r2SCAN run on TiTa4 in R-3m, -1.2% (0001) biaxial strain finished: V/N = 17.6 A^3/atom
MACE-MPA-0 (machine-learned potential) run on YAsO3 in R3m finished: V/N = 18.0 A^3/atom
HSE03 run on Ni8Sn in I4/mmm, +1.5% biaxial strain in the (001) plane (remark: doubtful: it relaxed to a cell whose proportions differ from the given one's by over 8%) finished: V/N = 12.2 A^3/atom
PBEsol run on RuAl3 in P4/nmm finished: V/N = 14.3 A^3/atom